Simulation summary

## reaction Al(C2H5)2(Cp)* → Al(C2H5)2* + (Cp)* on Al-terminated NiAl(100)
rev-vdW-DF2 results
remark: this method missed its lab check; an adsorbate's ring lies on the surface, and has nearly left its metal; no saddle was found on the path
energy barrier of the proposed pathway from the adsorbed reactant: 0.23 eV

## indium zinc oxide (amorphous, 5 In per 1 Zn), Zn atom (bonded to 4 O at 1.92 to 2.05 Å), pristine structure from quench run 4
LAK on r2SCAN geometries results
remark: such values missed their lab check; a learned potential made the glass
⁶⁷Zn quadrupole coupling C_Q (eQV_zz/h): 17.6 MHz

## gaseous Mo(NtBu)2(NMe2), name: bis(tert-butylimido)(dimethylamido)molybdenum
binary-encounter-Bethe (BEB) theory on G0W0 levels//ωB97X-D3(BJ) results
remark: not checked against measurements
peak total electron-impact ionisation cross-section: 43.4 Å²
electron energy at which the ionization cross section peaks: 72 eV

## CoSi2 (#225), (111) cleavage through a layer of substitutional Re on Co sites, fluorite (C1) structure, 2.05 Re atoms/nm², i.e. 1 per 4 primitive cells of the cleavage plane, no net charge in the cell, fracture between atomic planes separated by 1.53 Å, both surfaces terminated by Si
r2SCAN results
traction at a rigid opening displacement of 0.25 Å: 26.0 GPa
traction at a rigid opening displacement of 0.45 Å: 29.4 GPa
traction at a rigid opening displacement of 0.65 Å: 26.7 GPa
traction at a rigid opening displacement of 0.9 Å: 20.6 GPa
traction at a rigid opening displacement of 1.4 Å: 8.38 GPa
traction at a rigid opening displacement of 2.2 Å: 2.14 GPa

## cubic BN, complex formed by a C atom occupying a N lattice site and a vacant B site, charge state 0, S = 1, approximately C_3v symmetry
DD-PBE0 on HSE06 geometries results
remark: such values missed their lab check; not corrected for spin contamination
DSS: 4728 MHz
magnitude of the spin-spin contribution to the fine-structure parameter E: 0.00 MHz

## adsorbed CH3CH(CH3)OH on Ru(0001) with preadsorbed Cl at 5.9 atoms/nm², A = 1.02 nm²
rev-vdW-DF2 results
d_min(O–Ru), adsorbate O to surface Ru: 2.19 angstrom
C–C bond length in the adsorbate: 1.52 angstrom
intramolecular C–O bond length of the adsorbed species: 1.47 angstrom

## InAlP2 (#115), Ti atom occupying an Al lattice site
DD-RSH-CAM results
remark: less sure for a partly filled d or f shell; this method missed its lab check
(+1/0) charge transition level above the VBM: 0.53 eV
(+1/0) charge transition level below the CBM: 1.85 eV
(0/-1) charge transition level above the VBM: 1.69 eV
(0/-1) charge transition level below the CBM: 0.69 eV

## monoclinic ZrO2 (#14), As atom occupying an O lattice site, oxygen site having 4 zirconium neighbours, mean distance 2.21 Å, excess of spin-up over spin-down worth 0 μB at charge +3 and 1 μB at charge +2, charge +2 relaxed to a metastable form
r2SCAN results
remark: it has rearranged away from the named sites; one charge is never the lowest (negative U); the host also self-traps holes; such values missed their lab check
emission FWHM at 0 K for hole capture in charge state +2: 0.51 eV

## amorphous In-Ga-Zn oxide (In:Ga:Zn = 3:2:1), Ga atom (bonded to 4 O at 1.83 to 1.93 Å), defect-free, quenched sample 3
LAK on r2SCAN geometries results
remark: such values missed their lab check; a learned potential made the glass
⁷¹Ga C_Q: 21.3 MHz

## the gas-phase silylation WH2Cp2 + Si2Cl6 → WH(SiCl3)Cp2 + SiHCl3
ωB97X-D3(BJ) results
d(W–Si) of the new bond in the first product: 2.47 angstrom
W–Si Mayer bond order in the first product (new bond): 0.98
Hirshfeld atomic charge of tungsten in product 1: 0.15 e
newly formed Si–H bond distance in product 2: 1.47 angstrom
second-product Mayer bond order for the newly created Si–H bond: 0.94
Si Hirshfeld charge (product 2): 0.35 e

## indium gallium oxide (amorphous, 1 In per 5 Ga), Ga atom (bonded to 4 O; 3.75 Å from the defect) at interstitial H (charge -1; as a hydroxyl; nearest metals Ga at 2.5 Å, In at 2.7 Å, Ga at 2.7 Å, Ga at 2.9 Å and Ga at 2.9 Å)
LAK on r2SCAN geometries results
remark: such values missed their lab check; a learned potential made the glass; metals trap two of the electrons, and in HSE06 such forms are almost never as stable as charge +1
⁷¹Ga C_Q: -15.0 MHz

## 4H-SiC (#186), complex formed by an Al atom occupying a Si lattice site and a Ge atom occupying a Si lattice site, 4H polytype, charge 0, spin 1/2, on the hexagonal site of Si and the hexagonal site of Si, about C1 symmetry, nucleus: C with 4 Si at 1.89 to 1.90 Å, 3.0 Å from the atom with the most spin
r2SCAN on HSE06 geometries results
remark: probably depends on the cell's size
spin-up minus spin-down electron count in the atom's Voronoi cell: 0.065 electrons

## ZrO2 (polar orthorhombic, No. 29) doped with Ge and Sn on 3.12% and 3.12% of the cation sites respectively, no applied stress, Zr30GeSnO64 quasirandom supercell (one configuration), homogeneous reversal via polar-spacer layer interchange
PBEsol results
remark: the same calculation in r2SCAN+rVV10 missed its lab check; real films switch at far lower fields
ideal coercive field from the steepest point of the switching energy profile, forward: 8.2 MV/cm
backward intrinsic coercive field (maximum-slope estimate from the switching path): 7.8 MV/cm

## cubic Sc2O3 (#206), complex formed by an Al atom occupying a Sc lattice site and a vacant O site, lowest formation energy configuration for each q
DD-r2SCAN results
remark: not checked against measurements
(+1/0) charge transition level above the VBM: 5.02 eV
d(ET − EV)/dp, +1/0 level: -3 meV/GPa
d(EC − ET)/dp, +1/0 level: 11 meV/GPa

## GaSb (F-43m) with C on 1.56% of the Sb sites (2.7×10²⁰ cm⁻³), periodic array of neutral dopants, at the undoped r2SCAN+rVV10 lattice, no spin-orbit coupling
r2SCAN results
remark: not checked against measurements
E_VBM − EF: 0.154 eV
Fermi level position below the conduction band minimum: 0.556 eV

## amorphous HfO2/amorphous InGaZn4O7 heterostructure, O atom (bonded to 3 Hf at 2.04 to 2.21 Å; 1.8 Å into the amorphous HfO2 from the interface) in a stack
HSE06 ΔSCF results
remark: atoms' shifts narrowly missed their lab check; one small model of the interface
O 1s binding energy shift relative to the average inside the amorphous HfO2: 0.08 eV

## S substituted on the Ni sublattice at the Si-terminated NiSi2(111) ‖ Si-terminated 3C-SiC(111) coincidence interface, area per solute 1.13 nm², supercell with 9:13 surface cells, rotation angle 13.9°, in-plane strains in SiC of 2.9% and 2.9%
RPBE results
remark: the same calculation in r2SCAN missed its lab check; an idealized interface, with no sites tried inside the SiC; the conductor would break within itself first
free-surface minus interface segregation energy per solute atom (Rice-Wang, negative = embrittling), with the solute on the NiSi2 fracture surface: -1.33 eV

## reaction TiCpCl3* → TiCl3* + (Cp)* on Si-terminated C54-TiSi2(111) precovered with 8.8 Si per nm², A = 1.36 nm²
optB88-vdW//rev-vdW-DF2 results
remark: the same calculation in rev-vdW-DF2 missed its lab check on clean surfaces' barriers
intrinsic activation energy of the surface step, from the adsorbed reactant: 1.60 eV
transition-state energy referenced to the vapor-phase reactant: 0.87 eV

## NiSi2, non-close-packed step running along [11-2] on the (111) surface, fluorite (C1) lattice, unreconstructed, monolayer-high step
PBEsol results
remark: the same calculation in r2SCAN+rVV10 missed its lab check; not converged with the slab's thickness or the k-mesh
step energy per unit length relative to that of the close-packed B step (triangular microfacet), as a ratio: 1.70

## gaseous Ga(OH)(Me-amd)2, name: bis(N,N'-dimethylacetamidinato)(hydroxo)gallium
G0W0@ωB97X-D3(BJ)//ωB97X-D3(BJ) results
binding energy of occupied level 1, counted from the highest, with levels of like energy grouped: 7.8 eV

## one fluorine atom introduced into the amorphous Ti42C17N41 structure, mean over sampled cells, zero-point vibrations neglected
RPBE on rescaled r2SCAN geometries results
remark: not checked against measurements; a cell of the glass isn't fully settled; the settled glass's own saddles weren't calculated, which makes the barrier unsure; for H in metallic glasses such barriers are mostly above the measured ones; a learned potential made the glass
Ea for permeation from F2(g) per atom: -1.35 eV

## second intermediate in the aqueous cleavage of the Si-N bond of Si(CH2SiH3)(OH)2-NHSiH3 (a cluster model of SiCN) by HO2⁻ (keeping its O-O bond), 3 further explicit waters, etchant at 1 mol/L, associative path; at this point: adduct
B3LYP-D4/C-PCM results
distance between the central Si and the leaving N: 2.185 angstrom

## diffusion of the pair of substitutional Cl and a vacancy on Si sites along the coincidence interface of tetragonal MoSi2(110) with N-terminated TiN(111), near-coincidence 4:9 cell, rotated through 0.1°, TiN layer under 0.9% and 0.6% in-plane strain
RPBE results
remark: the same calculation in r2SCAN missed its lab check; an idealized interface
energy barrier to migration along [-111]: 2.31 eV
in-plane diffusion barrier normal to [-111]: 2.31 eV
migration barrier along the easiest direction, referenced to bulk: 0.94 eV
migration barrier in the easiest direction minus the bulk's, plus the segregation energy: -1.93 eV

## Si2N2O (Cmc21), B on Si's site next to N on O's site, charge +1, spin 1/2, about C1 symmetry, nucleus: Si with 4 N at 1.66 to 1.77 Å, 1.75 Å from the atom with the most spin
r2SCAN on HSE06 geometries results
spin-up minus spin-down electron count in the atom's Voronoi cell: 0.000 electrons